First-principles data

Task: estimate the HSE06 on r2SCAN geometries result for an O atom (bonded to 2 Ga and 2 Zn; 2.79 Å from the defect) at an O vacancy holding two H (charge 0; as two H on metals; the missing O was bonded to 2 Ga and 1 Zn; nearest metals Ga at 1.8 Å, Ga at 2.1 Å, Zn at 2.1 Å, Ga at 3.5 Å and Zn at 3.7 Å) in a-Ga-Zn-O (cation ratio Ga:Zn = 1:1) (remark: such values missed their lab check; a learned potential made the glass).
Answer: quadrupole coupling C_Q of ¹⁷O -4.52 MHz

Q: What does LAK on r2SCAN geometries give for an O atom (bonded to 3 In at 2.05 to 2.22 Å) in a-In-Ga-O (cation ratio In:Ga = 1:1) (no defects, quench #6) (remark: such values missed their lab check; a learned potential made the glass)?
A: The quadrupole coupling C_Q of ¹⁷O is -3.54 MHz.